Computed values

formula & space group & system & functional & remark & theoretical band gap [eV] & measured \\
\hline
ScNi2Si3 & I4/mmm & +3% uniaxial strain along [100] & WC & - & 0.0 & - \\
HfAl2F8 & C2/m & -1% biaxial strain in the (010) plane & DD-PBE0 & - & 5.8 & - \\
Hg2CdTe3 & I4/mmm & - & MS-PBEl & - & 0.0 & - \\
BaZn7O8 & P3m1 & - & hybrid DFT (HSE06) & - & 2.5 & - \\
Co$_{2}$IrNi$_{3}$Ga$_{2}$ & P$\bar{4}$m2 & (001) in-plane biaxial strain of +1.5% & PBEsol+DMFT & - & 0.0 & - \\
CoPd$_{2}$Zn & P4mm & - & hybrid DFT (HSE06) & - & 0.0 & - \\
ordered CdS$_{0.6}$Se$_{0.4}$ & Immm & +2.25% shear, axes [001] and [100] & DFT (r2SCAN) & - & 0.2 & - \\
Mn$_{2}$PbAl & P4/mmm & - & PBEsol+SOC & - & 0.0 & - \\
W$_{3}$VCrN$_{5}$ & R3m & - & hybrid DFT (HSE06) & not the ground state & 0.0 & - \\
Pb$_{2}$SnZnSe$_{4}$ & Pm & lattice fixed to that of Pb$_{2}$SnZnS$_{4}$ & GLLB-SC & - & 1.5 & - \\
Ti$_{2}$Cu$_{3}$Ni & Cmmm & - & hybrid DFT (HSE06) & - & 0.0 & - \\
Fe$_{5}$Co$_{6}$In & Immm & - & HISS & - & 0.0 & - \\
Na$_{2}$TlBr$_{3}$ & Immm & - & RS-DDH & - & 4.7 & - \\
Cd2Zn4S5Te & P3 & -4.5% biaxial strain in the (0001) plane, other dimensions held & hybrid DFT (HSE06) & - & 2.8 & - \\
Pd3NiAu2 & P4/mmm & spins alternating (001) planes & BLYP & - & 0.0 & - \\
Ga$_{3}$Al$_{4}$P$_{6}$As & R3m & (0001) in-plane biaxial strain of +3.6% & ωB97X & doubtful: the result may have an error that comes from the set-up or the analysis & 9.7 & - \\
Cu$_{2}$ZnSnS$_{4}$ & Ama2 & under uniaxial strain of +1.6% in the [100] direction & hybrid DFT (HSE06) & - & 0.0 & - \\
Ti$_{5}$WZn$_{2}$ & I4/mmm & - & hybrid DFT (HSE06) & - & 0.0 & - \\
TaW$_{2}$SnS$_{8}$ & P3m1 & under uniaxial strain of +2% in the [11$\bar{2}$0] direction & r2SCAN+D3(BJ) & - & 0.0 & - \\
AgCuAl2Se4 & Amm2 & - & WC & - & 0.7 & - \\
WCo$_{3}$Si$_{5}$ & I$\bar{4}$m2 & +1.6% equibiaxial strain in (001), other strain components zero & DFT (r2SCAN) & - & 0.0 & - \\
Hf$_{3}$TiS$_{4}$Se$_{4}$ & P$\bar{3}$m1 & (0001) in-plane biaxial strain of +1.5% & HSE06+D3(BJ) & - & 0.7 & - \\
LuAgMo$_{2}$O$_{8}$ & P$\bar{3}$m1 & pressurized to 5 GPa & DFT (PBEsol) & - & 2.7 & LuAgMo2O8 (scheelite-type, I41/a) at ambient pressure: band gap 3.08 eV \\
MnGeCl4 & C2/m & - & PBEsol+DMFT & - & 3.7 & - \\